Formula, Space group, Theory, Remark, Result
Li2MnBr4, "I-4, No. 82", r2SCAN+U, the magnetic order is undecided, magnetic moment per atom 0.71 Bohr magnetons per atom
Y2ON, R-3m, r2SCAN, -, computed energy band gap 0.00 eV
Os2TiAl, "Fm-3m, No. 225", anisotropic Eliashberg theory in PBEsol, -, superconducting critical temperature Tc (anisotropic Migdal–Eliashberg) 0.1 K
LiBiO2, "Pccm, No. 49", HSE06, -, computed smallest direct gap 3.22 eV